Simulation summary

With r2SCAN+rVV10, we obtain for Na2LiPbBr5 [Cmc2_1] a ⟨q_Bader⟩(Na) of 0.89 e, a ⟨q_Bader⟩(Li) of 0.89 e, a ⟨q_Bader⟩(Pb) of 1.18 e and a ⟨q_Bader⟩(Br) of -0.77 e. With DFT-r2SCAN, we obtain for YZrIr2Ga4 [Amm2] a Drude plasma energy ħΩ_p of 3.99 eV, a Fermi-surface rms average of vF of 4.38 ×10⁵ m/s, a ρ0λ product of 14.6 ×10⁻¹⁶ Ω m², a minimum plasma frequency of 3.00 eV, an ωp,max of 4.80 eV and a resistivity × MFP along the best axis of 10.2 ×10⁻¹⁶ Ω m². Calculations on C24H23NO5S [P1] with r2SCAN+rVV10 yield a per-atom electron population of the occupied N(2p) states of 3.7, a band center ε_2p − E_VBM of occupied N states of -5.78 eV, a per-atom electron population of the occupied S(3p) states of 3.7 and a band center ε_3p − E_VBM of occupied S states of -3.66 eV. Calculations on Hf3Zr4Fe2 [P-1] with DFT-r2SCAN yield a formation enthalpy of 0.06 eV atom⁻¹.